{"compound": "O(2×1)/Mo(110) with threefold-hollow adsorption at θ_O = 0.5", "system": "surface Mo atom (bonded to 2 O and 10 Mo, and to O of the adsorbate; 1.1 Å below the adsorbate-free surface's top heavy atom; Mo-O 2.04 to 2.07 Å, Mo-Mo 2.60 to 3.16 Å, Mo-adsorbate O 2.34 Å; one of 2 alike) beside reacted hexafluoroacetylacetone (enol) (split into C5HF6O2 (on Mo) and H (on O)), adsorbate coverage of 0.89 per nm²", "method": "r2SCAN ΔSCF on r2SCAN+rVV10 geometries", "remark": "its lab check passed, but had no case like this; other products may be lower", "EB(Mo 3d5/2) (EF = 0, calibrated to one experimental line) [eV]": 228.28, "Mo 3d5/2 core-level shift with respect to the substrate line [eV]": 0.39, "Mo 3d5/2 CLS in the initial-state approximation, relative to the substrate peak [eV]": 0.50, "Mo 3d5/2 core-level shift from the substrate line (final-state part only) [eV]": -0.11}